Computed values

Compound & Space group & System & Method & Remark & Work function φ [eV] \\
\hline
V$_{10}$Mo & C2/m & (100) slab, 15.9 Å film & r2SCAN+D3(BJ)-ATM & - & 3.6 \\
La$_5$P$_4$S & I4/mmm & (110) slab, 11.9 Å film & hybrid DFT (HSE06) & - & 2.9 \\
Hf$_2$ZnSi & - & thin film exposing the (010) face, about 9 Å thick (on the ordered crystal's own axes) & DFT (r2SCAN) & - & 4.1 \\
Sc$_5$Sb$_4$Te & I4/m & (001) slab, 5.8 Å film & hybrid DFT (HSE06) & - & 3.8 \\
SrPd$_5$Bi$_2$ & - & thin film exposing the (001) face, about 12 Å thick (on the ordered crystal's own axes), with As for the outermost Bi & SCAN+rVV10 & - & 4.9 \\
HgTl & - & thin film exposing the (110) face, about 11 Å thick, with Zn for the outermost Hg & DFT (PBEsol) & - & 3.8 \\
ScIn2N3 & P-3m1 & (10-10) surface, 11.3 Å film & DFT (r2SCAN) & - & 5.1 \\
PdGa$_3$ & Cmcm & (100) slab, 5.1 Å film & r2SCAN+SOC & - & 4.3 \\
YCuP & P$\bar{6}$m2 & (11$\bar{2}$0) slab, 7.8 Å film & HISS & - & 3.8 \\
Hf3Zr3GaBi2 & P-62m & (10-10) surface, 19.7 Å film & DFT (PBEsol) & - & 3.8 \\
Sr$_2$Cu & Pnma & (010) slab, 6.4 Å film & DFT (PBEsol) & - & 2.7 \\
MgAgCu$_2$ & I$\bar{4}$m2 & (100) slab, 3.8 Å film & hybrid DFT (HSE06) & doubtful & 3.7 \\
BaAuO2 & P63/mmc & (11-20) surface, 10.5 Å film & mTASK & - & 4.1 \\
In$_3$BiSe & P2$_1$/m & (100) slab, 13.0 Å film & DFT (LDA) & - & 4.7 \\
Sc$_2$Pd$_3$Au$_4$ & C2/m & (100) slab, 8.6 Å film & MGGAC & - & 3.7 \\
PdAuSb$_2$ & P$\bar{3}$m1 & (10$\bar{1}$0) slab, 7.4 Å film & LDA+SOC & - & 4.9 \\
BaIrNiCu & R3m & (11$\bar{2}$0) slab, 4.2 Å film & HISS & doubtful & 3.6 \\
Ti$_6$CrGa$_5$ & Immm & (001) slab, 12.0 Å film & DFT (r2SCAN) & - & 4.3 \\
RhPt2Bi4 & C2/m & (001) surface, 6.1 Å film & DFT (r2SCAN) & - & 4.0 \\
Rh$_3$CuZn$_2$ & - & thin film exposing the (010) face, about 13 Å thick ({110} on the underlying cubic axes), with Ag for the outermost Cu & DFT (PBEsol) & - & 5.0 \\
Co$_3$PtPd$_2$ & C2/m & (100) slab, 5.5 Å film & HSE12s & - & 4.2 \\
NbMo$_5$ & C2/m & (010) slab, 8.9 Å film & r2SCAN+SOC & - & 4.6 \\
CsKPt2O4 & Amm2 & (010) surface, 5.1 Å film & DFT (r2SCAN) & doubtful & 2.9 \\
Sc$_2$Cu$_2$Bi & P4/mbm & (101) slab, 10.0 Å film & HISS & - & 3.3 \\